{"formula": "O site occupied by N in a stack of amorphous HfO2 between two TiN(001) contacts with an extra 5.2 O per nm²", "case": "in amorphous HfO2, 9.5 Å from the outermost electrode layer at interface 1, site with 4 Hf nearest neighbours, areal density 8.6×10¹³ cm⁻²", "xc": "LAK", "remark": "one site in one model; includes a wider rearrangement of the stack; not checked against measurements", "formation energy at the electrode's Fermi level (against N2 molecules and O2 molecules) [eV]": 4.50}
{"formula": "Al-substituted Ti site in an a-HfO2 layer stack contacted by Ti3AlC(001) electrodes", "case": "in the outermost electrode layer at interface 1, site coordinated by 4 Al, 1 C and 1 O, areal density 7.2×10¹³ cm⁻²", "xc": "HSE", "remark": "one site in one model; run without spin; a hybrid's energy for a metal is a doubtful reference; not checked against measurements", "formation energy at the electrode's Fermi level (against fcc Al and hcp Ti) [eV]": 0.82}
{"formula": "interstitial H in a stack of amorphous HfO2 between TaN(001) electrodes", "case": "3.2 Å inside the electrode from interface 1, 8.0×10¹³ per cm²", "xc": "HSE", "remark": "one site in one model; includes a wider rearrangement of the stack; not checked against measurements", "formation energy at the electrode's Fermi level (against H2 molecules) [eV]": 1.45}
{"formula": "interstitial N in a stack of orthorhombic Hf0.5Zr0.5O2 between TiN(111) electrodes with 5.6 more O per nm²", "case": "1.4 Å from the outermost atomic plane of the electrode at interface 2, 6.3×10¹³ cm⁻²", "xc": "r²SCAN", "remark": "one site in one model; the defect moves or rebonds away from this site; not checked against measurements", "formation energy at the electrode's Fermi level (against N2 molecules) [eV]": -1.41}
{"formula": "an O vacancy in a stack of amorphous SiO2 between Ru(0001) electrodes with 1.1 more O per nm²", "case": "8.3 Å from the electrode's outer plane at interface 1, in the amorphous SiO2, at a site bonded to 2 Si, 10.5×10¹³ per cm²", "xc": "HSE", "remark": "one site in one model; run without spin; not checked against measurements", "formation energy at the electrode's Fermi level (against O2 molecules) [eV]": 5.44, "scavenging energy to move this site's O into the electrode (negative if favourable) (between the electrode's inner atoms) [eV]": 6.60, "energy to move this site's O to the nearer interface (negative if favourable) [eV]": 2.30}
{"formula": "La_Zr in the TiN(001)–m-ZrO2(010)–TiN(001) capacitor stack", "case": "2.7 Å from the outermost electrode layer at interface 1, site with 1 N + 6 O nearest neighbours, areal density 9.2×10¹³ cm⁻²", "xc": "r²SCAN", "remark": "one site in one model; not checked against measurements", "formation energy at the electrode's Fermi level (against double hcp La and hcp Zr) [eV]": -0.19}
{"formula": "interstitial H in a stack of monoclinic HfO2(010) between W(110) electrodes with 5.6 more O per nm²", "case": "1.3 Å from the outermost atomic plane of the electrode at interface 1, 9.4×10¹³ cm⁻²", "xc": "LAK", "remark": "one site in one model; not checked against measurements", "formation energy at the electrode's Fermi level (against H2 molecules) [eV]": -0.54}
{"formula": "Si-for-Hf substitution in a monoclinic HfO2(010) stack with Mo(110) electrodes on both sides", "case": "2.9 Å from the outermost electrode layer at interface 1, site with 1 Mo + 5 O nearest neighbours, areal density 9.4×10¹³ cm⁻²", "xc": "LAK", "remark": "one site in one model; includes another atom's leaving its site; not checked against measurements", "formation energy at the electrode's Fermi level (against Si and hcp Hf) [eV]": 3.13}